Compound & Case & Theory & Remark & O 1s BE (vs. E_vac, one-point calibration to experiment) [eV] & EB(O 1s) − EB(substrate O 1s) [eV] \\
\hline
α-cristobalite SiO2(101) with a surface OCH3 density of 4.9 nm⁻² & surface O atom (bonded to C and Si; 0.8 Å below the surface's top heavy atom; one of 4 alike) & PBEsol ΔSCF on r2SCAN+rVV10 geometries & its lab check passed, but had no case like this & 537.14 & 0.27 \\